{"formula": "CdI2-type vanadium(II) iodide", "sg": "P3̄m1", "xc": "rVV10", "volume per atom [Å³/atom]": 32.3}
{"formula": "boron monoarsenide", "sg": "P6₃/mmc", "xc": "MS-PBEl", "density of states within about 0.2 eV of the Fermi energy [states/eV per atom]": 0.307, "average electron speed at the Fermi level [10⁵ m/s]": 11.70, "ΔE relative to the ZB phase [meV per atom]": 1064}